Computed values

Ti4MnAu3 [P4/mmm]
functional: MACE-MPA-0 (machine-learned potential)
Voigt–Reuss–Hill shear modulus: 31.11 GPa
Hill Young's modulus EH: 86.26 GPa
c11: 174.0 GPa
c12: 81.08 GPa
c13: 122.1 GPa
c33: 142.7 GPa

In4HgSe3 [P2/c], on the lattice of In4HgTe3
functional: DFT-LDA
calculated energy gap: 0.0 eV

TiPt2Al5 [P2/m]
functional: HSE12s
DOS within ~0.2 eV of EF: 0.354 states/eV per atom

As2S2Se [R-3m]
functional: DFT-LDA
calculated energy gap: 0.3 eV
observed: As2S2Se (amorphous): optical gap 2.1 eV

W2VCo2Si4 [P3m1]
functional: DFT (PBEsol)
enthalpy of formation: -0.1 eV/atom

La4CuO7 [C2/m]
functional: DFT (PBEsol)
DOS within ~0.4 eV of EF: 0.062 states/eV per atom

CsVAs2Se7 [C2]
functional: r2SCAN meta-GGA
enthalpy of formation: -0.4 eV/atom

K2Pd [P6/mmm]
functional: rMS-RPBEl
calculated energy gap: 0.0 eV